Simulation summary

SiHCl3* dissociation to SiCl3* + H* on the (10-12) face of Si-terminated TaSi2 carrying 3.9 N(CH3)2 per nm² (supercell area of 1.53 nm²) was studied in rev-vdW-DF2 (remark: the barrier may be too low, as DFT didn't follow the whole path), where its r(Si···H) of the scissile bond in the transition structure equals 2.10 angstrom, its absolute value of the transition-state imaginary frequency, frozen slab equals 850 cm⁻¹, its net Bader charge of the adsorbate at the transition state equals -0.60 e and its zero-point energy contribution to the forward activation barrier equals -0.14 eV. Within rev-vdW-DF2, SiH3CH3* dissociation to SiH2CH3* + H* on the (10-12) face of Si-terminated NbSi2 carrying 7.8 CH3 per nm² (supercell area of 1.53 nm²) (remark: the barrier may be far too high, as the path may not begin at the reactant's lowest pose; the surface itself rearranges; the layer rearranges into a higher form than its reference, and a lower one may exist; may include a further rebuilding of the surface) is found to have a r(Si···H) of the scissile bond in the transition structure of 2.13 angstrom, an absolute value of the transition-state imaginary frequency, frozen slab of 292 cm⁻¹, a net Bader charge of the adsorbate at the transition state of -0.65 e and a zero-point energy contribution to the forward activation barrier of -0.06 eV. the H-transfer step SiH3N(C(CH3)(NCH(CH3)2))(CH(CH3)2)* → SiH2N(C(CH3)(NCH(CH3)2))(CH(CH3)2)* + H* on the Ni/Si-terminated NiSi(010) surface (axes b < a < c) was studied in rev-vdW-DF2, where its r(Si···H) of the scissile bond in the transition structure equals 2.08 angstrom, its absolute value of the transition-state imaginary frequency, frozen slab equals 393 cm⁻¹, its net Bader charge of the adsorbate at the transition state equals -1.09 e and its zero-point energy contribution to the forward activation barrier equals -0.04 eV. H loss from adsorbed SiH3N(CH3)2 to give SiH2N(CH3)2* and H* on the Co/Si termination of CoSi(100) after preadsorption of 3.4 CO/nm² (supercell area of 1.17 nm²) was studied in rev-vdW-DF2, where its r(Si···H) of the scissile bond in the transition structure equals 2.35 angstrom, its absolute value of the transition-state imaginary frequency, frozen slab equals 356 cm⁻¹, its net Bader charge of the adsorbate at the transition state equals -0.15 e and its zero-point energy contribution to the forward activation barrier equals -0.06 eV. Within rev-vdW-DF2, cyclo[CH(SiH2)CHCHCHCH]* → cyclo[CH(SiH)CHCHCHCH]* + H* on the Mo/Si-terminated tetragonal MoSi2(110) surface is found to have a r(Si···H) of the scissile bond in the transition structure of 2.57 angstrom, an absolute value of the transition-state imaginary frequency, frozen slab of 210 cm⁻¹, a net Bader charge of the adsorbate at the transition state of -1.65 e and a zero-point energy contribution to the forward activation barrier of -0.07 eV. Within rev-vdW-DF2, the dissociation of Si2H6* into SiH3SiH2* and H* on the Si-terminated NiSi2(111) surface precovered with 15.6 Si atoms/nm² (supercell area of 1.15 nm²) is found to have a r(Si···H) of the scissile bond in the transition structure of 1.75 angstrom, an absolute value of the transition-state imaginary frequency, frozen slab of 507 cm⁻¹, a net Bader charge of the adsorbate at the transition state of -0.23 e and a zero-point energy contribution to the forward activation barrier of -0.11 eV. Within rev-vdW-DF2, the dissociation SiH2I2* → SiHI2* + H* on the Ni-terminated δ-Ni2Si(100) surface (axis setting b < a < c) precovered with 22.9 Ni atoms per nm² (supercell area of 1.05 nm²) (remark: the saddle is mainly another motion than the bond's breaking; further bonds break past the saddle) is found to have a r(Si···H) of the scissile bond in the transition structure of 1.52 angstrom, an absolute value of the transition-state imaginary frequency, frozen slab of 77 cm⁻¹, a net Bader charge of the adsorbate at the transition state of 0.12 e and a zero-point energy contribution to the forward activation barrier of -0.05 eV.